Mo1 N2 in P-6m2, no. 187, conduction-band electrons by r2SCAN+SOC (remark: The undoped crystal's own electrons and holes change the coefficient by 10 μV/K or more up to 10¹⁸ per cm³ at 900 K, and the second set's often at heavier doping and lower temperature too. Those values hang on the gap, and on giving electrons and holes the same relaxation time. r2SCAN usually makes a gap too narrow. HSE06 gives these bands a gap of 1.17 eV) -> Seebeck coefficient S at T = 300 K and doping concentration 1e+18 cm⁻³ -524 uV/K, Seebeck coefficient S at T = 300 K and doping concentration 1e+19 cm⁻³ -329 uV/K, Seebeck coefficient S at T = 300 K and doping concentration 1e+20 cm⁻³ -162 uV/K, Seebeck coefficient S at T = 300 K and doping concentration 1e+21 cm⁻³ -86 uV/K
Bi1 In1 Te2 in R3m, no. 160, hole transport by HSE06+SOC -> Seebeck coefficient S at T = 300 K and doping concentration 1e+18 cm⁻³ 15 uV/K, Seebeck coefficient S at T = 300 K and doping concentration 1e+19 cm⁻³ 33 uV/K, Seebeck coefficient S at T = 300 K and doping concentration 1e+20 cm⁻³ 69 uV/K, Seebeck coefficient S at T = 300 K and doping concentration 1e+21 cm⁻³ 31 uV/K
SrAs2O6 in P-31m, electrons by r2SCAN+SOC -> Seebeck coefficient S at T = 300 K and doping concentration 1e+18 cm⁻³ -398 uV/K, Seebeck coefficient S at T = 300 K and doping concentration 1e+19 cm⁻³ -208 uV/K, Seebeck coefficient S at T = 300 K and doping concentration 1e+20 cm⁻³ -66 uV/K
Cu2 Ge1 Hg1 Se2 Te2 in C2, no. 5, conduction-band electrons by HSE06+SOC -> Seebeck coefficient S at T = 300 K and doping concentration 1e+18 cm⁻³ -164 uV/K, Seebeck coefficient S at T = 300 K and doping concentration 1e+19 cm⁻³ -106 uV/K, Seebeck coefficient S at T = 300 K and doping concentration 1e+20 cm⁻³ -49 uV/K